Simulation summary

PBEsol gives LiTaO3 (R-3c) (at 12 GPa) a mean electron mass of 0.66 electron masses.
MACE-MPA-0 (machine-learned potential) predicts that Pb₂TiMnO₆ (P4/mmm) (under biaxial strain of +1% in the (001) plane) has an energy relative to the unstrained cell of 2.075 meV/atom and a mean in-plane stress, positive in tension of 2.659 GPa.
SevenNet-l3i5 (machine-learned potential) gives Th₅Sn₃ (P6₃/mcm) a bulk modulus of 66 GPa.
HSE06@PBE predicts that a 2D sheet of Mo₂SSe₃ (remark: doubtful) has an electron affinity of 3.24 eV.
PBEsol gives Ti₂HfCN₂ (Imm2) (uniaxial [100] strain of +0.5%) a lattice constant a of 3.095 Å, a lattice constant b of 4.333 Å, a lattice constant c of 9.230 Å, a density of 8.431 g/cm³, a mean distance to the nearest neighbour of 2.137 Å and a shortest distance from Hf to its first shell of neighbours of 2.166 Å.
PBE predicts that Pt₃Cd₃Sn₂ (Pmm2) (+3% biaxial strain parallel to (001), zero out-of-plane strain) (remark: doubtful) has a density of states within about 0.2 eV of the Fermi level of 0.386 states/eV per atom.
PET-OMat-S (machine-learned potential) predicts that CrTiTaN₃ (P3m1) has a bulk modulus of 255 GPa.
PBE+D3 gives Al₂PAs (R3m) a hole mass (harmonic mean over directions) of 0.286 m_e.
PET-MAD-S 1.6 (machine-learned potential) gives Ti₅WC₃ (Cm) (remark: without LO-TO splitting) a top optical phonon of 705 cm⁻¹.
optB88-vdW gives Hg2PF (R3m) a density of states within about 0.2 eV of the Fermi level of 0.218 states/eV per atom.
PBE predicts that Sc₆GaTe₂ (P-62m) has a calculated band gap of 0.00 eV.
PBE predicts that Zr₂TiMoSi₈ (P2) (uniaxial [100] strain of +2%) has a lattice constant a of 6.204 Å, a lattice constant b of 4.906 Å, a lattice constant c of 6.055 Å, a density of 4.967 g/cm³, a mean distance to the nearest neighbour of 2.575 Å and a shortest distance from Si to its first shell of neighbours of 2.524 Å.
PBEsol predicts that Sn2Ge3Si3 (Cm) (-2.4% uniaxial strain along [100]) has a volume of 24.0 Å³ per atom.
LAK predicts that Hf₂TiCN₂ (I4mm) (remark: doubtful: it includes the strain energy of another functional's geometry) has an energy of formation of -1.57 eV per atom.
rev-vdW-DF2 gives Pb3TeO6 (P21/m) a mean distance from the Te site to its 4 nearest neighbours of 1.858 Å.
PBEsol predicts that AgCrS2 (C2/m) (-1.2% biaxial strain in the (001) plane) has a calculated band gap of 0.37 eV.